- Mg5SeS4 (I4/mmm): r²SCAN mean atomic volume 18.2 Å³/atom
- SrMgFe4O7 (Cc): r²SCAN+U mean atomic volume 12.4 Å³/atom
- LaAc3 (P63/mmc): r²SCAN mean atomic volume 44.8 Å³/atom
- PrMg2Ni (Cmcm): r²SCAN mean atomic volume 21.9 Å³/atom